With HSE06 hybrid DFT, we obtain for Mg(Ga)-Mn(Ga) in Ga1 N1 (charge +1, spin 1, about Cs symmetry, nucleus: Ga with 4 N at 1.89 to 2.06 Å, 3.24 Å from the atom with the most spin, mean of 2 alike) (remark: the isotropic part lacks core polarization) a ⁶⁹Ga isotropic hyperfine coupling of 25.0 MHz and a b(⁶⁹Ga) (axial hf term, A∥ = a + 2b) of 1.63 MHz.